PBE+D3(BJ) predicts that moncheite (PtTe2) has a near-Fermi-level density of states (DOS, window half-width ≈ 0.4 eV) of 0.387 states/eV per atom.

PBE gives a neutral C interstitial in Nb [Im-3m] (32-atom cell) a near-Fermi-level density of states (DOS, window half-width ≈ 0.4 eV) of 1.127 states/eV per atom.

LDA predicts that WMo2ReS8 [Pmm2, #25] has a near-Fermi-level density of states (DOS, window half-width ≈ 0.4 eV) of 0.245 states/eV per atom.

PBE predicts that diamond-cubic Ge [Fd-3m] has a near-Fermi-level density of states (DOS, window half-width ≈ 0.4 eV) of 0.035 states/eV per atom.

LAK gives MgLaAuAl [F-43m] a near-Fermi-level density of states (DOS, window half-width ≈ 0.4 eV) of 0.375 states/eV per atom.

revTPSS gives Mg3Pt2Al [Fd-3m] a near-Fermi-level density of states (DOS, window half-width ≈ 0.4 eV) of 0.371 states/eV per atom.

AM05 predicts that O replacing N in Hf3ZnN [Cmcm, #63] (1 in 6) has a near-Fermi-level density of states (DOS, window half-width ≈ 0.4 eV) of 0.598 states/eV per atom.

PBEsol gives a neutral P vacancy in SrSnP [P4/nmm] (24-atom cell) (remark: doubtful: the average over energy may be far from the value at the Fermi level itself, and can even change the other way) a near-Fermi-level density of states (DOS, window half-width ≈ 0.4 eV) of 0.248 states/eV per atom.

PBE predicts that Pb replacing Hf in ordered Hf0.2Ti0.8N [R-3m, #166] (1 in 4) has a near-Fermi-level density of states (DOS, window half-width ≈ 0.4 eV) of 0.401 states/eV per atom.

RPBE predicts that a sheet of Hf3S2Se2Te2 has a near-Fermi-level density of states (DOS, window half-width ≈ 0.4 eV) of 0.143 states/eV per atom.

PBE gives In2NP [R3m, #160] a near-Fermi-level density of states (DOS, window half-width ≈ 0.4 eV) of 0.110 states/eV per atom.

vdW-DF-cx predicts that a neutral vacant Al site in RuCuAl4 [I422, #97] (24-atom cell) has a near-Fermi-level density of states (DOS, window half-width ≈ 0.4 eV) of 0.464 states/eV per atom.

WC predicts that MgGeFe4O8 [F-43m] has a near-Fermi-level density of states (DOS, window half-width ≈ 0.4 eV) of 0.419 states/eV per atom, a spin polarisation near the Fermi level of -85.28 % and a highest spin magnetic moment among all atomic sites of 3.830 μ_B.

PBEsol gives IrCuAl4 [R-3m, #166] a near-Fermi-level density of states (DOS, window half-width ≈ 0.4 eV) of 0.366 states/eV per atom.

revTPSS predicts that testibiopalladite (PdSbTe) has a near-Fermi-level density of states (DOS, window half-width ≈ 0.4 eV) of 0.444 states/eV per atom.

PBE gives NbRuAl2 [I-4m2, #119] a near-Fermi-level density of states (DOS, window half-width ≈ 0.4 eV) of 0.521 states/eV per atom.